Computed values

Crystal & Case & Functional & Remark & Quadrupole coupling C_Q of ¹⁷O [MHz] & Field-gradient asymmetry η \\
\hline
InGaZnO4 with an amorphous structure & O atom (bonded to 2 In, 1 Ga and 1 Zn at 2.00 to 2.29 Å), sample 2, generated by quenching, no defect introduced & r2SCAN meta-GGA & such values missed their lab check; a learned potential made the glass & 2.31 & 0.44 \\